DFT results

Task: estimate the HSE06 result for Sc on Ti's site in amorphous TiO2 (mean over sites) (remark: this method failed its lab check; a learned potential made the glass; the carrier often lies away from the defect).
Answer: transition level above valence band (0/-1) 1.20 eV and transition level below conduction band (0/-1) 3.04 eV

Q: What does r²SCAN with HSE06's shift give for amorphous SiO₂-doped HfO₂ (13 mol% SiO₂) (remark: a learned potential made the glass)?
A: The theoretical Tauc gap is 5.591 eV and the refractive index at 633 nm is 2.036.